Simulation summary

Within PBE+D3(BJ), Br substituting for Se in 2H-WSSe (space group P63mc) (1 in 8) (remark: doubtful) is found to have a unit-cell parameter c of 12.50 Å.

The (001) surface of rock-salt GaN (space group Fm-3m) (8.4 Å film) was studied in PBEsol+D3, where its IP equals 4.8 eV. In the lab, GaN (P63mc) shows an ionisation energy of 7.5 eV (p-type; sum of electron affinity and band gap).

Bi substituting for Te (next to 3 Mo) in TaMoS2Te2 (space group P3m1) (12.5% Bi) was studied in PBE+D3(BJ) (remark: doubtful), where its mean density of states in a window of roughly ±0.4 eV centred on EF equals 0.559 states/eV per atom.

Within LAK, Sc1 Tl9 Y2 (space group P-3m1) is found to have a calculated energy band gap of 0.0 eV.